DFT results

| compound | space group | system | functional | remark | result |
|---|---|---|---|---|---|
| Hf2MoO6 | C2/m | V substituting for Hf, 25% V | r2SCAN | doubtful | largest on-site spin moment 1.621 μB |
| rhombohedral AcCsS2 | No. 166 | As_{S} center, on 1 of 14 sublattice sites | LDA | - | total spin magnetic moment of the cell 0.999 μB; largest on-site spin moment 0.302 μB |